DFT results

| Crystal | Space group | Case | Functional | Result |
|---|---|---|---|---|
| hexagonal Pt₂Al | P6₃/mmc | - | PET-OMat-S (machine-learned potential) | elastic constant C44 35.56 GPa; VRH Poisson's ratio 0.406; polycrystalline P-wave velocity 4.056 km/s; S-wave velocity of the polycrystalline material 1.613 km/s; elastic-constant Debye temperature TD 220.3 K |
| rhombohedral Cd₃BeSe₄ | R3m | - | PET-MAD-S 1.6 (machine-learned potential) | elastic constant C44 16.61 GPa; VRH Poisson's ratio 0.350; polycrystalline P-wave velocity 3.755 km/s; S-wave velocity of the polycrystalline material 1.803 km/s; elastic-constant Debye temperature TD 204.2 K |
| tetragonal Hg₄SSe₂Te | P4̄m2 | - | Stillinger-Weber (force field) | elastic constant C44 22.19 GPa; VRH Poisson's ratio 0.347; polycrystalline P-wave velocity 3.029 km/s; S-wave velocity of the polycrystalline material 1.466 km/s; elastic-constant Debye temperature TD 160.4 K |
| rhombohedral Pb₇S₆Te | R3̄m | - | PET-MAD-S 1.6 (machine-learned potential) | elastic constant C44 40.54 GPa; VRH Poisson's ratio 0.291; polycrystalline P-wave velocity 3.414 km/s; S-wave velocity of the polycrystalline material 1.854 km/s; elastic-constant Debye temperature TD 203.1 K |
| cubic CoAl₂ | Fm3̄m | - | r2SCAN | elastic constant C44 51.95 GPa; VRH Poisson's ratio 0.310; polycrystalline P-wave velocity 6.869 km/s; S-wave velocity of the polycrystalline material 3.607 km/s; elastic-constant Debye temperature TD 490.3 K |
| tetragonal Cr₆AlSi | P4/mmm | - | PET-OMat-S (machine-learned potential) | elastic constant C44 117.6 GPa; VRH Poisson's ratio 0.212; polycrystalline P-wave velocity 6.946 km/s; S-wave velocity of the polycrystalline material 4.198 km/s; elastic-constant Debye temperature TD 595.9 K |
| tetragonal Ba₂VInAl₂S₈ | P4̄2m | on the lattice of Sr2VInAl2S8 | r2SCAN | elastic constant C44 12.37 GPa; highest spin magnetic moment among all atomic sites 1.774 Bohr magnetons; VRH Poisson's ratio 0.325; polycrystalline P-wave velocity 4.565 km/s; S-wave velocity of the polycrystalline material 2.323 km/s; elastic-constant Debye temperature TD 265.5 K |
| tetragonal K₂InH₅ | P4/mmm | - | PET-OMat-S (machine-learned potential) | elastic constant C44 6.96 GPa; VRH Poisson's ratio 0.265; polycrystalline P-wave velocity 3.413 km/s; S-wave velocity of the polycrystalline material 1.929 km/s; elastic-constant Debye temperature TD 242.5 K |
| YPdAl5 | P4/mmm | - | PET-OMAD-S (machine-learned potential) | elastic constant C44 54.52 GPa; VRH Poisson's ratio 0.251; polycrystalline P-wave velocity 6.064 km/s; S-wave velocity of the polycrystalline material 3.498 km/s; elastic-constant Debye temperature TD 441.5 K |
| rhombohedral CaAg₄P₂ | R3̄m | - | PET-MAD-S 1.6 (machine-learned potential) | elastic constant C44 22.59 GPa; VRH Poisson's ratio 0.343; polycrystalline P-wave velocity 3.891 km/s; S-wave velocity of the polycrystalline material 1.902 km/s; elastic-constant Debye temperature TD 238.6 K |
| tetragonal Cr₂Ir₃Zn | P4/mmm | - | MACE-MPA-0 (machine-learned potential) | elastic constant C44 131.8 GPa; VRH Poisson's ratio 0.278; polycrystalline P-wave velocity 5.307 km/s; S-wave velocity of the polycrystalline material 2.944 km/s; elastic-constant Debye temperature TD 409.6 K |
| hexagonal Na₂NbVS₄ | P6̄m2 | - | SevenNet-0 (machine-learned potential) | elastic constant C44 29.40 GPa; VRH Poisson's ratio 0.260; polycrystalline P-wave velocity 5.252 km/s; S-wave velocity of the polycrystalline material 2.992 km/s; elastic-constant Debye temperature TD 380.5 K |